{"formula": "anatase TiO2 (I41/amd) with Ta on 1.56% of the Ti sites (4.6×10²⁰ cm⁻³)", "case": "periodic array of neutral dopants, at the undoped r2SCAN lattice, no spin-orbit coupling", "xc": "TASK on r2SCAN geometries", "remark": "not checked against measurements", "Fermi level above the conduction band edge [eV]": 0.201}